Simulation summary

According to HSE06 on r²SCAN geometries, an O atom (bonded to 1 In, 1 Ga and 1 Zn; 2.12 Å from the defect) at an O vacancy (charge +2; the missing O was bonded to 1 Ga and 2 Zn; nearest metals Ga at 2.0 Å, Zn at 2.1 Å, Zn at 2.7 Å, Ga at 3.1 Å and Ga at 3.1 Å) in amorphous InGaZnO₄ generated with a cooling rate of 3 K/ps (remark: such values missed their lab check; a learned potential made the glass; the structure isn't a minimum in HSE06; includes a lasting rearrangement of the glass) has a ¹⁷O quadrupolar coupling constant C_Q of 5.01 MHz.